| Formula | Symmetry | Case | Method | Remark | Result |
|---|---|---|---|---|---|
| Si + Au system (two neutral atoms in free space) | - | lowest electronic state found, relative to the separate atoms | scalar-relativistic MP2 | not checked against measurements | energy relative to the separated atoms at R = 1.1 Å 78.81 eV; energy relative to the separated atoms at R = 1.2 Å 48.82 eV; energy relative to the separated atoms at R = 1.3 Å 29.72 eV; energy relative to the separated atoms at R = 1.4 Å 17.53 eV; energy relative to the separated atoms at R = 1.5 Å 9.641 eV; energy relative to the separated atoms at R = 1.6 Å 4.523 eV |
| loss of one H atom from adsorbed AlHF to the Al/Rh-terminated RhAl(110) surface, leaving AlF* and H* | - | - | harmonic transition-state theory on RPBE//rev-vdW-DF2 | - | log10(k_rev/s⁻¹) at 300 °C, per site at unit coverages 12.0 |
| SiGe (F-43m) with N on 1.56% of the Si sites (3.7×10²⁰ cm⁻³) | - | ordered alloy, periodic array of neutral dopants, at the undoped r2SCAN lattice, no spin-orbit coupling | LAK on r2SCAN geometries | not checked against measurements | calculated bandgap shift upon doping, measured between the host-like band edges 0.044 eV |
| diamond cubic Si | Fd-3m, No. 227 | Pd_Si center, charge -1, spin 1/2, about C1 symmetry, nucleus: Si with 4 Si at 2.34 to 2.36 Å, 3.85 Å from the atom with the most spin | HSE06 hybrid DFT | not the lowest state that a search found; the ground state is unsure; rough, as it's sensitive to the k-mesh; the isotropic part lacks core polarization | weakest principal silicon-29 hyperfine coupling -20.4 MHz; middle principal silicon-29 HFC value by magnitude -22.2 MHz; ²⁹Si principal hyperfine coupling constant of largest magnitude -31.7 MHz |
| TaN | P-6m2, No. 187 | WC-type structure, in shear on (0001) along [1-100], other stresses relaxed | RPBE | - | true shear stress τ at γ = 1.4% 3.12 GPa; true shear stress τ at γ = 3.5% 7.74 GPa; true shear stress τ at γ = 7% 15.0 GPa; true shear stress τ at γ = 10.5% 21.2 GPa; true shear stress τ at γ = 12.2% 23.3 GPa; true shear stress τ at γ = 14% 24.6 GPa |
| TiSi2 | Fddd, No. 70 | Ga_Si center | PBEsol on r2SCAN geometries | not checked against measurements | defect formation energy of dissolved Ga, chemical potentials fixed by bulk Ga and bulk Si 0.65 eV |
| Rh(111) surface with an adatom | - | added Rh atom (originally bonded to 3 Rh) carrying 2 Cl and 2 CO, 1.55 nm² cell | r2SCAN+rVV10 | its electronic state is in doubt; r2SCAN+rVV10's magnetism here may be an artefact | Rh Bader charge 0.44 e; sum of the Bader charges of the ligands -1.44 e; Δz(Rh), outward positive 0.18 Å; minimum Rh-surface bond length 2.48 Å; number of surface atoms still bonded to the Rh atom 3 |
| amorphous InGaZnO4 | - | O atom (bonded to 1 In, 1 Ga and 2 Zn; 3.38 Å from the defect) at an O vacancy holding one H (charge -1; as H on metal; the missing O was bonded to 1 In, 1 Ga and 1 Zn; nearest metals In at 1.9 Å, Ga at 2.1 Å, Zn at 2.1 Å, Ga at 2.8 Å and Ga at 3.2 Å) | r2SCAN meta-GGA | not checked against measurements; a learned potential made the glass; it may ionize in a larger cell; metals trap two of the electrons, and in HSE06 such forms are almost never as stable as charge +1; without the cell's charged background, about 0.2 eV higher per unit of positive charge; with the core hole its sign may differ | initial-state O 1s core-level binding energy shift relative to the O average in the defect-free film -0.05 eV; O 1s binding energy shift in the initial-state approximation, relative to the same atom without the defect 0.00 eV |